Calculations on the reaction CH3CHCH2* → CH2CHCH2* + H* on Rh(111) with r²SCAN+rVV10//rev-vdW-DF2 (remark: the same calculation in rev-vdW-DF2 missed its lab check; the slab's lower magnetic state isn't used) yield an activation energy (Ea) relative to the adsorbed reactant state of 0.33 eV and a transition-state energy referenced to the vapour-phase reactant of -1.21 eV.
With rev-vdW-DF2, we obtain for the reaction CCH2OH* → CCHOH* + H* on Ru(0001) (remark: this method missed its lab check) an activation energy (Ea) relative to the adsorbed reactant state of 0.12 eV.
Calculations on COOH* → CO₂* + H* on the Si-terminated (10-11) surface of hexagonal MoSi₂ with r²SCAN+rVV10//rev-vdW-DF2 (remark: the same calculation in rev-vdW-DF2 missed its lab check; the surface itself rearranges) yield an activation energy (Ea) relative to the adsorbed reactant state of 1.05 eV.
With rev-vdW-DF2, we obtain for the decomposition of adsorbed Mo(NH)F₃ to adsorbed MoF₃ and NH over the Mo/N-terminated (001) surface of β-Mo₂N (remark: this method missed its lab check) an activation energy (Ea) relative to the adsorbed reactant state of 1.66 eV.
With rev-vdW-DF2, we obtain for MoCl₂(a) → MoCl(a) + Cl(a) on the Mo(110) surface with a preadsorbed chlorine density of 7.1 atoms/nm² (supercell area of 1.12 nm²) (remark: this method missed its lab check on clean surfaces' barriers; the layer rearranges into a higher form than its reference, and a lower one may exist; the saddle has no imaginary mode on a rigid slab) an activation energy (Ea) relative to the adsorbed reactant state of 0.56 eV and a reverse activation energy relative to the separately adsorbed products of 0.55 eV.
Calculations on the reaction CH3N(CH2)CHCHN(CH2)CH3* → CH3N(CH2)CHCHN(CH2)CH2* + H* on Ni-terminated δ-Ni2Si(100) (axes b < a < c) with optB88-vdW//rev-vdW-DF2 (remark: the same calculation in rev-vdW-DF2 missed its lab check) yield an activation energy (Ea) relative to the adsorbed reactant state of 1.14 eV.
Calculations on the reaction Ir(C2H4)2(acac)* → Ir(CH3C(O)CC(CH3)O)(C2H4)2* + H* on Ir(211) (acac: acetylacetonate) with rev-vdW-DF2 (remark: this method missed its lab check; it probably has a faster way to split) yield an activation energy (Ea) relative to the adsorbed reactant state of 0.83 eV and a transition-state energy referenced to the vapour-phase reactant of -2.37 eV.
With r²SCAN+rVV10//rev-vdW-DF2, we obtain for the reaction Al(N(CH3)2)2(iPr-amd)* → Al(N(CH3)2)(iPr-amd)* + N(CH3)2* on Al/Co-terminated CoAl(110) (iPr-amd: N,N'-diisopropylacetamidinate) (remark: the same calculation in rev-vdW-DF2 missed its lab check; the slab's lower magnetic state isn't used) an activation energy (Ea) relative to the adsorbed reactant state of 0.48 eV and a transition-state energy referenced to the vapour-phase reactant of -1.59 eV.
With r²SCAN+rVV10//rev-vdW-DF2, we obtain for the surface dissociation step NH₂* + * → NH* + H* on N/Ti-terminated TiN(100) (remark: the same calculation in rev-vdW-DF2 missed its lab check) an activation energy (Ea) relative to the adsorbed reactant state of 1.67 eV.
Calculations on the decomposition of adsorbed Al(CH₃CH(CH₂)CH₃)F₂ to adsorbed AlF₂ and CH₃CH(CH₂)CH₃ on aluminum-terminated Al₃Ta(110) with RPBE//rev-vdW-DF2 (remark: an earlier saddle may be higher) yield an activation energy (Ea) relative to the adsorbed reactant state of 1.07 eV and a transition-state energy referenced to the vapour-phase reactant of -0.24 eV.
Calculations on decomposition of surface-bound cyclo[CH(SiH₃)CHCHCHCH] to surface cyclopentadienyl and surface SiH₃ on CoSi₂(111) terminated by Si with r²SCAN+rVV10//rev-vdW-DF2 (remark: the same calculation in rev-vdW-DF2 missed its lab check) yield an activation energy (Ea) relative to the adsorbed reactant state of 1.18 eV and a transition-state energy referenced to the vapour-phase reactant of 0.22 eV.
Calculations on surface decomposition of SiCl₂F* to SiCl₂* + F* on the Si termination of Mo₅Si₃(110) with optB88-vdW//rev-vdW-DF2 (remark: the same calculation in rev-vdW-DF2 missed its lab check) yield an activation energy (Ea) relative to the adsorbed reactant state of 0.60 eV.